DFT results

TaSnPt2Se8 (No. 6), neutral Ta-on-Pt antisite defect (Ta_Pt) (site 1 of 2), 24-atom cell, from the pure elements
functional: r2SCAN+D3(BJ)
E_f: -1.1 eV

Mg3La3PdAu2 (P31m), neutral Au vacancy, 54-atom cell, from the pure elements
functional: DFT-PBEsol
E_f: 2.2 eV

Zr2Sn3S3Se7 (No. 1), neutral vacant Se site (Va_Se) (site 4 of 7), 30-atom cell
functional: rev-vdW-DF2
calculated maximum bandgap in the neighbourhood of the Fermi energy: 0.347 eV
calculated HOMO-LUMO energy gap ΔE_HL: 0.347 eV

In2TeSe (P-3m1), sheet, 2 layers
functional: SevenNet-0+D3(BJ) (machine-learned potential)
energy of cleavage: 0.3 J/m2

BaCu3S3 (R-3), neutral S vacancy, 28-atom cell
functional: DFT-HSE06
electronic density of states near the Fermi level (within about 0.4 eV): 0.335 states/eV per atom

TiVO3 (P1), Zr substituting for Ti (site 3 of 4), 1 in 8
functional: DFT-r2SCAN
remark: not the ground state
a: 5.095 Å
cell length b: 5.493 Å
cell length c: 7.501 Å
average distance from the dopant site to its 6 nearest neighbors: 2.098 Å
volume change per atom: 1.768 %

Mg8Ga (No. 139), Sn on the Ga site (Sn_Ga), 1 in 8
functional: DFT-PBEsol
substitution energy E_sub: -0.3 eV

SrNiSi2 (R-3m)
functional: DFT-PBEsol
Θ_D (elastic): 422.0 K

Pb3CdSSe3, two-dimensional structure
functional: DFT-HSE06
calculated maximum bandgap in the neighbourhood of the Fermi energy: 1.756 eV
calculated HOMO-LUMO energy gap ΔE_HL: 1.756 eV

Co2Ni8Zn(1 0 0) slab (No. 12), 6.1 Å film
functional: HISS
calculated E_g: 0.0 eV

CaCr2Se4 (P2/m), V substituting for Cr (site 2 of 2), 1 in 8
functional: DFT-r2SCAN
net magnetic moment of the simulation cell (spin only): 23 Bohr magnetons
highest spin magnetic moment among all atomic sites: 3.093 Bohr magnetons

Zr5Pt3 (P63/mcm), Nb substituting for Zr (8-fold site), 1 in 20
functional: DFT-r2SCAN
electronic density of states near the Fermi level (within about 0.4 eV): 0.916 states/eV per atom